Calculated properties

| formula | space group | method | bulk over shear modulus | longitudinal sound speed [km/s] | transverse sound speed [km/s] | mean sound speed [km/s] | Debye temperature [K] | minimum lattice thermal conductivity [W/(m K)] |
|---|---|---|---|---|---|---|---|---|
| tetragonal AlFeMg₃₀O₃₂ | P4/mmm | r2SCAN+U | 1.31 | 9.56 | 5.88 | 6.49 | 918 | 2.7 |
| rhombohedral O₈PdS₂Sr | R-3 | DFT (r2SCAN) | 1.91 | 5.12 | 2.84 | 3.16 | 409 | 1.1 |